alpha-Al2O3 (R-3c), C on O's site next to La on Al's site, charge -1, spin 1/2, about C1 symmetry, nucleus: O with 4 Al at 1.85 to 1.95 Å, 2.67 Å from the atom with the most spin by r²SCAN on HSE06 geometries (remark: in a test radical the isotropic part was over 25% off the all-electron value) => a_iso(¹⁷O) -21.5 MHz, electron–nuclear dipolar coupling constant T for ¹⁷O (A∥ = A_iso + 2T) -3.82 MHz